Calculated properties

[DFT (r2SCAN)] BaPt2 in P6/mmm, hexagonal: density of states at the Fermi level = 0.11 per eV per atom
[DFT (r2SCAN)] Ni3SnTe5 in P2/m, monoclinic, Sn-119 Mossbauer data: Sn Mössbauer isomer shift with respect to CaSnO3 or SnO2 = 2.54 mm/s, nuclear quadrupole splitting of Sn = -0.96 mm/s, electric field gradient Vzz at Sn = 11.1 ×10²¹ V/m², asymmetry parameter of the electric field gradient at Sn = 0.50
[hybrid DFT (HSE06)] Br2ClSc in C2/m, monoclinic: computed energy gap = 4.14 eV
[r2SCAN+rVV10] C7H6N2O2S in Pna2_1, orthorhombic: mean C Bader volume = 10.2 Å³, mean H Bader volume = 5.1 Å³, mean O Bader volume = 16.2 Å³, mean N Bader volume = 11.9 Å³, mean S Bader volume = 32.2 Å³
[r2SCAN+rVV10] C4H14Br4N2Sn in P2_1/c, monoclinic: distance to the convex hull = 106 meV per atom, atomization energy per atom = 3.66 eV/atom, ρ = 2.81 g/cm³, E_form (SOC) = -0.358 eV/atom
[DFT (r2SCAN)] Al2Ru2Sc in P4/mbm, tetragonal: electric field gradient Vzz at Sc = 2.70 ×10²¹ V/m², asymmetry parameter of the electric field gradient at Sc = 0.00, Sc quadrupolar coupling constant CQ (absolute value) = 14.4 MHz, max. NQR freq. (Sc) = 3.08 MHz, electric field gradient Vzz at Ru = -11.0 ×10²¹ V/m², asymmetry parameter of the electric field gradient at Ru = 0.00
[DFT (r2SCAN)] O12ReY6 in R-3, rhombohedral: mean Y Bader volume = 12.4 Å³, mean Re Bader volume = 9.8 Å³, mean O Bader volume = 14.3 Å³
[DFT (r2SCAN)] In4La9 in I4/m, tetragonal: E_f = -0.44 eV/atom